1. La₂YbS₄ (space group I4̄2d): r²SCAN S 3p electron count per atom (filled states) 4.6, occupied S 3p band center relative to the valence band maximum -3.93 eV
2. Zr2TiZn2 (space group Cmmm): r²SCAN Zr 4d electron count per atom (filled states) 3.4, occupied Zr 4d band centre relative to EF -1.43 eV, Ti 3d electron count per atom (filled states) 2.8, occupied Ti 3d band centre relative to EF -0.98 eV, Zn 3d electron count per atom (filled states) 9.9, occupied Zn 3d band centre relative to EF -7.18 eV
3. SrSnOTe (space group Pnma): r2SCAN+rVV10 Sn 5s electron count per atom (filled states) 1.7, occupied Sn 5s band center relative to the valence band maximum -6.04 eV, Sn 5p electron count per atom (filled states) 1.8, occupied Sn 5p band center relative to the valence band maximum -3.62 eV, O 2p electron count per atom (filled states) 5.2, occupied O 2p band center relative to the valence band maximum -3.62 eV
4. LaMoRuP₂ (space group I4̄m2): r²SCAN La 5d electron count per atom (filled states) 2.1, occupied La 5d band centre relative to EF -2.75 eV, La 4f electron count per atom (filled states) 0.2, occupied La 4f band centre relative to EF -1.82 eV, Mo 4d electron count per atom (filled states) 5.6, occupied Mo 4d band centre relative to EF -2.50 eV
5. m-Co₄Al₁₃ (space group C2/m): r²SCAN Co 3d electron count per atom (filled states) 8.1, occupied Co 3d band centre relative to EF -2.27 eV, Al 3p electron count per atom (filled states) 2.2, occupied Al 3p band centre relative to EF -4.53 eV
6. Ag15InAl4 (space group P4/mmm): r²SCAN Al 3p electron count per atom (filled states) 2.6, occupied Al 3p band centre relative to EF -3.49 eV
7. Sr2Ca(BO3)2 (space group R-3m): r²SCAN B 2p electron count per atom (filled states) 1.0, occupied B 2p band center relative to the valence band maximum -4.33 eV, O 2p electron count per atom (filled states) 5.1, occupied O 2p band center relative to the valence band maximum -2.61 eV
8. ordered K₂Mg₀.₅Zn₀.₅Sn (space group C2/m): r²SCAN K 3p electron count per atom (filled states) 6.0, occupied K 3p band center relative to the valence band maximum -15.28 eV, Zn 3d electron count per atom (filled states) 10, occupied Zn 3d band center relative to the valence band maximum -7.11 eV, Sn 5s electron count per atom (filled states) 1.7, occupied Sn 5s band center relative to the valence band maximum -6.53 eV